Calculated properties

Compound & Symmetry & Case & Functional & Remark & Result & experiment \\
\hline
La2InSn & P4/mmm & - & DFT-PBEsol & - & energy of formation -0.65 eV/atom & - \\
FeNi$_{2}$HgN & P4/mmm & - & vdW-DF-C09 & - & density of states within about 0.4 eV of the Fermi level 0.889 states/eV per atom; spin polarisation near the Fermi level -32.59 %; largest spin moment on one atom 2.260 μB & - \\
RbAu$_{3}$S$_{2}$ & P-3m1 & - & DFT-HSE06 & - & volume 30.7 Å³/atom & - \\
Na$_{2}$PdPtP$_{2}$S$_{8}$ & Fmmm & - & optB88-vdW & - & hole mass (harmonic mean over directions) 1.579 m_e; energy of mixing from NaPdPS4 and NaPtPS4 in the I4/mcm structure -0.153 meV/atom & - \\
Ta2CrIr & P4/mmm & at 16 GPa & MACE-MPA-0 (machine-learned potential) & without LO-TO splitting & top optical phonon 222 cm-1 & - \\
K$_{2}$AcLaSe$_{4}$ & P2/m & - & DFT-PBEsol & - & static permittivity 12.4 & - \\
Cd$_{6}$MgTe$_{7}$ & R3m & - & SOGGA11 & - & energy of formation -0.60 eV/atom & - \\
Ti2Pt3 & C2/m & - & DFT (LDA) & doubtful: it includes the strain energy of another functional's geometry & energy of formation -0.92 eV/atom & - \\
ordered In$_{0.4}$Ga$_{0.4}$Al$_{0.2}$P & Imm2 & - & r2SCAN+D4 & - & hole mass (harmonic mean over directions) 0.252 m_e & - \\
Al$_{3}$B$_{2}$N$_{5}$ & R3m & - & r2SCAN+rVV10 & - & computed smallest direct gap 4.545 eV & - \\
NiCu3 & Pmmm & - & BLYP & - & computed band gap 0.00 eV & Cu0.75Ni0.25 (alloy, Fm-3m): band gap 0 eV (metallic, no gap) \\
Zr$_{4}$GaGeC$_{2}$ & P-6m2 & at the lattice parameters of Zr$_{4}$GaSnC$_{2}$ & HSE03 & - & density of states within about 0.2 eV of the Fermi level 0.310 states/eV per atom & - \\